Computed values

Crystal	Space group	Case	Functional	Remark	Result
β-Si3N4	P63/m	Mg on Si's site next to a vacancy of N, on the N site with 3 Si neighbours at a mean 1.73 Å, net spin 1 μB at charge 0 and 0 μB at charge -1	DD-r²SCAN	one charge is never the lowest (negative U); from an extrapolated curve; such barriers missed their lab check, and real ones can be far lower	ΔE_b for electron capture, q = 0 (classical, from potential energy curves along the configuration coordinate) 2.00 eV; nonradiative electron capture barrier in the Marcus approximation, charge state 0 before capture 2.19 eV; ΔE_b for hole capture, q = -1 (classical, from potential energy curves along the configuration coordinate) 0.01 eV; nonradiative hole capture barrier in the Marcus approximation, charge state -1 before capture 0.00 eV
Zn(iPr-amd)(C2H5) adsorbed on Cu(111)	-	iPr-amd: N,N'-diisopropylacetamidinate	rev-vdW-DF2	this method missed its lab check; some starts fell apart, so it may be short-lived	E_ad (negative = bound) -1.48 eV; formation energy relative to Zn(s), CH4(g), NH3(g) and H2(g) 7.27 eV
CCCH2CHO* → CH2CHO* + C2* on W(110)	-	-	RPBE//rev-vdW-DF2	-	barrier height from the adsorbed reactant to the transition state 0.60 eV
Si(111), with one F on each top Si atom	-	etch step (*Si)3SiF + MeOH(g) → (*Si)3Si(OCH3) + HF(g) (MeOH replacing F), 1.15 nm² cell	transition-state theory on RPBE//r²SCAN+rVV10	r2SCAN+rVV10 missed its lab check on barriers	log10 of the reaction rate per free site in s⁻¹ from the gas phase at 1 Torr and 25 °C -20.9; log10 of the reaction rate per free site in s⁻¹ from the gas phase at 1 Torr and 250 °C -11.5; log10 of the reaction rate per free site in s⁻¹ from the gas phase at 1 Torr and 600 °C -6.3
InGaZnO4 (amorphous, low density, 4.75 g/cm³)	-	In atom (bonded to 5 O; 3.54 Å from the defect) at an O vacancy (charge +2; the missing O was bonded to 1 In and 3 Zn; nearest metals In at 2.0 Å, Zn at 2.0 Å, Zn at 2.3 Å, Zn at 3.1 Å and Zn at 3.2 Å)	HSE06 on r²SCAN geometries	such values missed their lab check, which had only other elements; a learned potential made the glass; the sign means little, as η is near 1	¹¹⁵In nuclear quadrupole coupling constant (C_Q) -226 MHz
surface reaction CH3C(CH3)OH_ads → CH3C(CH2)OH_ads + H_ads on single-crystal Rh(111)	-	-	harmonic transition-state theory on r²SCAN+rVV10//rev-vdW-DF2	the same calculation in rev-vdW-DF2 missed its lab check on barriers; the slab's lower magnetic state isn't used	log₁₀ of the forward rate constant k_f (s⁻¹) at 200 °C 8.6; log₁₀ of the forward rate constant k_f (s⁻¹) at 300 °C 9.4; log₁₀ of the forward rate constant k_f (s⁻¹) at 400 °C 9.9; log10 of the site-normalized backward rate constant in s⁻¹ at unit coverages, 300 °C 6.0
aqueous conversion of [Ru(HO2)(OH)4(H2O)]⁻ (octahedral, triplet, ligand bound by 1 O, protonated at O) to [Ru(O2)(OH)3(H2O)]⁻ (trigonal bipyramidal, singlet, ligand bound by 1 O)	-	balanced by liquid water; ligand, in any protonation state: peroxide	LC-ωPBE-D3(BJ)/SMD//B3LYP-D4 with no outer waters	not checked against measurements	ΔG°(25 °C) 26.7 kJ/mol
amorphous In-Ga mixed oxide with a molar In-to-Ga ratio of 1:5	-	O atom (bonded to 1 In and 2 Ga at 1.85 to 2.11 Å) (the lower in coupling of 2 such), defect-free quenched configuration #2	HSE06 on r²SCAN geometries	such values missed their lab check; a learned potential made the glass	C_Q(¹⁷O) 5.16 MHz
[Zn(NH3)2(H2O)4]²⁺ + NH3 ⇌ [Zn(NH3)3(H2O)3]²⁺ + H2O in water	-	-	PBE0-D3(BJ)/SMD//B3LYP-D4 with 12 explicit outer waters	the same calculation in ωB97M-V/SMD missed its lab check; the method's mean absolute error on like measurements is 2.2 log units	log10 K_assoc at T = 25 °C 2.3
RhSi	P213	freestanding 0.81-nm-thick (111)-oriented thin film, asymmetric slab of 12 atomic layers, Rh-terminated top surface cut 0.81 Å above the next Si layer, T = 300 K, transport along [1-21]	PBEsol on rescaled r²SCAN geometries	not checked against measurements; very sensitive to the Fermi level	ballistic conductance normalised to width 2.71 G₀/nm; ballistic electrical conductance divided by cross-section area 0.260 ×10¹⁵ S/m²; conductance per unit cross section relative to bulk in the ballistic limit 2.56; σ/σ_bulk (same constant τ) 1.33
EtSH adsorbed on bare α-quartz SiO2(0001), closed by siloxane bridges	-	coverage 0.70 × 10¹⁴ cm⁻², molecular state	RPA@PBEsol//r²SCAN+rVV10	not checked against measurements	energy of adsorption, negative when adsorption is favorable -0.21 eV
gaseous WF2Cl	-	name: chlorodifluorotungsten	r²SCAN-D4//ωB97X-D3(BJ)	not checked against measurements	IE_v 8.65 eV; electron affinity at the fixed neutral geometry 1.17 eV; EA_ad 1.19 eV; vertical detachment energy of the anion 1.29 eV
amorphous In2O3	-	O atom (bonded to 3 In at 2.06 to 2.16 Å), defect-free, quenched sample 3	r²SCAN	such values missed their lab check; a learned potential made the glass	C_Q(¹⁷O) -5.02 MHz; electric field gradient asymmetry parameter 0.87
an isolated pair of neutral Zr and Sn atoms	-	lowest electronic state found, spin-unrestricted	scalar-relativistic Hartree-Fock	unlike r2SCAN's	N_α − N_β at R = 0.4 Å 4; N_α − N_β at R = 0.45 Å 4; N_α − N_β at R = 2.2 Å 4
GaF3(01-12) at its sixfold site	-	reaction Ga* + 3 F* + Sn(acac)2(g) → Ga vacancy + GaF2(acac)(g) + SnF(acac)(g) at a top Ga atom (originally bonded to 6 F), 2.01 nm² cell	rev-vdW-DF2//r²SCAN+rVV10	r2SCAN+rVV10 missed its lab check on which materials etch	overall energy of reaction per atom etched 2.45 eV
first transition state in the aqueous cleavage of the Si-N bond of Si(NHSiH3)2F-NHSiH3 (a cluster model of silicon nitride) by water (helped by ethylenediamine)	-	3 further explicit waters, etchant at 1 mol/L, associative path; at this point: Si-O forms	B3LYP-D4/C-PCM	-	Si–N_LG distance (LG: leaving group) 1.716 Å; imaginary frequency (absolute value) 87 cm^-1; incipient Si–O bond length 2.482 Å; angle between the incoming and leaving groups at the reaction center 83 °